Compound; Space group; System; Theory; Remark; Result; experiment
Sc₂ZnO₄; R3m; -; rigid-ion Morse (force field); -; lowest zone-center optical phonon frequency (negative if imaginary) 117.6 cm⁻¹; -
TaCo₂Al; P4/mmm; -; DFT-PBE; -; "density 10.49 g/cc; mean nearest-neighbour distance 2.527 Å; length of lattice vector a 2.807 Å; cell length c 6.542 Å; Ta-site bond length averaged over the 12 nearest neighbours 2.716 Å"; -
PHF₂; P2₁2₁2₁; -; r²SCAN+D3(BJ); -; hole conductivity effective mass (directional harmonic mean) 1.161 m₀; -
MgZnO₂; Cm; -1.2% uniaxial strain parallel to [010]; rigid-ion Morse (force field); -; volume per atom 11.8 Å³/atom; -
SnSiS₄; I4̄; -; GLLB-SC; -; hole conductivity effective mass (directional harmonic mean) 0.857 m₀; -
B1 HfN; -; -; DFT-PBE; -; ΔEf -1.93 eV/atom; formation enthalpy = -88.24 kcal/mol (cubic)
TaNbAsP; Imm2; -0.8% (100) biaxial strain; DFT-PBEsol; -; "length of lattice vector a 3.368 Å; unit-cell parameter b 3.378 Å; cell length c 11.35 Å; density 9.769 g/cc; mean nearest-neighbour distance 2.533 Å; smallest first-neighbour distance of niobium 2.506 Å"; -
Co5Ga3GeSi; Cmcm; -; DFT-PBE; -; magnetization M 0.09 μB per atom; -
CsSrI₃; P1; -; DFT-PBE; -; me* 0.34 m₀; -
In4PAs3; P-43m; +1.6% uniaxial strain along [111]; GFN1-xTB (tight binding); without LO-TO splitting; maximum zone-center phonon frequency (no LO-TO splitting) 319 cm⁻¹; -
La₇Pt₃; P6₃mc; -; MACE-MPA-0 (machine-learned potential); -; volume per atom 31.1 Å³/atom; -
MnGeO₃; R3c; -; HSEsol; not the ground state; maximum local spin moment 4.571 μB; MnGeO3 (orthopyroxene (enstatite type), Pbca): ordered moment = 4.04 μB (for Mn, 4.2 K, second Mn sublattice, neutron diffraction)